First-principles data

CF2 adsorbed on amorphous SiO2 with 4.1 OH per nm² (coverage 0.69 per nm², reacted: its C on 1 O and 1 Si, inserted into a surface bond, and in the surface 1 Si-O bond opened) was studied in r²SCAN+rVV10 (remark: this method missed its lab check; one small patch, and a learned potential made the glass; the surface is metastable, as it has a lower form; other products may be lower), where its reactive adsorption energy from the gas (negative if exothermic) equals -1.69 eV.
Within r²SCAN+rVV10, acetone adsorbed on Si(100)-(2×1), with one OH and one H on each dimer, and every OH on the same side of the row (coverage 0.85 per nm², reacted: C3H7O (with H from the surface, on Si)) (remark: not checked against measurements; other products may be lower) is found to have a reactive adsorption energy from the gas (negative if exothermic) of -1.71 eV.
Within RPBE-D3//r²SCAN+rVV10, BCl3 on the 2×1 Ge(100) surface, each dimer half OH- and half H-terminated, with the OH ends all on one side of the row (coverage 0.78 per nm², reacted: split into BOHCl2 (with OH from the surface, unbound) and Cl (on Ge), 1 B-Cl bond opened) (remark: not checked against measurements; other products may be lower) is found to have a reactive adsorption energy from the gas (negative if exothermic) of -1.74 eV.
Within r²SCAN+rVV10, bare m-HfO2(001) with adsorbed HBr (coverage 0.95 per nm², reacted: split into Br (on Hf) and H (on O), 1 Br-H bond opened) (remark: not checked against measurements; the surface is metastable, as it has a lower form) is found to have a reactive adsorption energy from the gas (negative if exothermic) of -3.11 eV.
MoF6 on amorphous Al2O3 bearing 7.2 nm⁻² F (coverage 0.90 per nm², reacted: MoOF6 (with O from the surface, on Al)) was studied in rev-vdW-DF2//r²SCAN+rVV10 (remark: not checked against measurements; one small patch, and a learned potential made the glass; the surface is metastable, as it has a lower form; other products may be lower), where its reactive adsorption energy from the gas (negative if exothermic) equals -2.10 eV.
Within rev-vdW-DF2, TaF5 adsorbed on the clean W(110) surface (coverage 0.88 per nm², reacted: split into TaF4 (on W) and F (on W), 1 Ta-F bond opened) (remark: the same calculation in r2SCAN+rVV10 missed its lab check; counts from the monomer, though the vapour can be largely dimers; other products may be lower) is found to have a reactive adsorption energy from the gas (negative if exothermic) of -2.29 eV.
Within vdW-DF2, SiHCl3 adsorbed on the clean Mo(110) surface (coverage 0.89 per nm², reacted: split into SiH (on Mo) and 3 × Cl (on Mo), 3 Si-Cl bonds opened) (remark: the same calculation in r2SCAN+rVV10 missed its lab check; other products may be lower) is found to have a reactive adsorption energy from the gas (negative if exothermic) of -4.05 eV.